| Crystal | System | Method | Remark | Shortest Pd–Pd bond [Å] | Longest Pd–Pd bond length [Å] | Pd–N bond length to the adsorbate [Å] | Pd–Si bond length to the adsorbate [Å] |
|---|---|---|---|---|---|---|---|
| Pd(111) (clean surface) | surface Pd atom (bonded to 9 Pd, and to N and Si of the adsorbate; 0.1 Å above the adsorbate-free surface's top heavy atom) beside reacted SiH(NMe2)3 (split into C6H18N3Si (on Pd) and H (on Pd)), at a coverage of 0.95/nm² | r2SCAN+rVV10 | other products may be lower | 2.73 | 2.86 | 2.20 | 2.61 |